formula; symmetry; case; method; result
Al-doped 4H-SiC (10^20.68 cm⁻³) grown at 2200 °C with an anion share of 1; -; -; HSE06 defect energies in mass action; "log₁₀(p/cm⁻³) 20.24; log10 of the compensating charge concentration in cm⁻³ 19.14; log₁₀ of the solute saturation concentration in cm⁻³ 20.30; supersaturation in energy terms 0.432 eV"
cobalt(III) oxyhydroxide; R-3m; (0001) surface, NSP calculation; r²SCAN+rVV10; ionization potential (IP) 4.20 eV
RhIrO3; P21/c; -; r2SCAN meta-GGA; bulk elastic modulus 270 GPa
AuZr₃N₂; P4/nmm; -; r2SCAN meta-GGA; V/N 14.7 A^3/atom